DFT results

- amorphous In-Ga-Zn-O (In:Ga:Zn = 2:1:3), metal atom (of those within 4 Å) whose 1s level changes most at interstitial H (charge +1): r²SCAN ΔSCF (remark: not checked against measurements; a learned potential made the glass; without the cell's charged background, about 0.2 eV higher per unit of positive charge) In 3d core-level shift (CLS) averaged over 4 In sites and referenced to the mean In binding energy in the defect-free film 0.11 eV, ΔEB(In 3d) relative to the In average in the defect-free film (minimum of 4 In sites) -0.49 eV, In 3d BE shift vs. the defect-free film's In mean (highest of 4 sites occupied by In) 0.55 eV
- amorphous SiO2 with a surface OH density of 4.1 nm⁻², band of the O-H stretch of hydrogen-bonded OH bonded to Si (one mode per cell) at the reacting site before the step O-H* + (O)2HfCl2* → (O)3HfCl* + HCl (earlier: HfCl4 binds at O-H and loses Cl as HCl, then the grafted group loses Cl as HCl to another O-H), cell area 1.5 nm²: r²SCAN+rVV10 (remark: not checked against measurements; one small patch, and a learned potential made the glass) IIR per cell (E ⊥ surface) 160 km/mol
- clean Mo(110) surface, reaction MoO2Br2 → MoOBr2* + O* at a full inhibitor layer of acetylacetone (enol) (bound by Hacac → C5H7O2* + ½ H2; 3.3 per nm²), 1.54 nm² supercell: optB88-vdW//r²SCAN+rVV10 (remark: not checked against measurements; the top may be a constrained point on the way into the layer) TS energy relative to separated reactants -0.15 eV, ΔETS = ETS(with inhibitor) − ETS(without inhibitor), best site on each surface 4.80 eV
- bare monoclinic HfO2(-111), ordered monolayer of the phosphonic acid C10H6F17O3P (R-PO(OH)2 → RPO3H* + H*, R = 1H,1H,2H,2H-perfluorodecyl, H* on a surface anion): optB88-vdW on rev-vdW-DF2 geometries (remark: not checked against measurements; a small difference, which magnifies errors; at one density or more, protons moved, so the layer isn't quite the equation's product) energy change per molecule added on taking the packing density from 2.29 to 3.44 per nm² (negative if energy is released) -3.3 eV
- silicon-I, Ta interstitial, lowest formation energy configuration for each q: r2SCAN principal value of the isotropic elastic dipole tensor, P, for q = -1 and EF = E_VBM (positive = expansive) 2.2 eV
- polar orthorhombic (Pca21) ZrO2 with Pb on 3.12% of the cation sites and compensating vacancies on 1.56% of the O sites, stress-free, one quasi-random Zr31PbO63 cell, uniform polarization reversal through the tetragonal structure: LDA (remark: not checked against measurements) polarization switching barrier 42.1 meV per formula unit, energy of the polarization-reversed state with respect to the starting state, for a fixed dopant arrangement 36.0 meV per formula unit, spontaneous polarization Ps (half the switched charge along c) 50.3 μC/cm2
- N2H4 precursor or reactant on an unpassivated cubic TaN (100) surface, distorted, molecularly adsorbed at 0.65 per nm²: r²SCAN+rVV10 (remark: the thin slab distorts; the surface is metastable, as it has a lower form) shortest adsorbate–surface N–Ta distance 2.36 Å, largest N-N bond length change upon adsorption 0.032 Å, maximum adsorption-induced N–H bond length change 0.011 Å
- dissociative attachment (e + PS → P + S⁻, gas phase): PBE0-D3(BJ)//ωB97X-D3(BJ) (remark: not checked against measurements) thermodynamic threshold (T = 0 K) 2.42 eV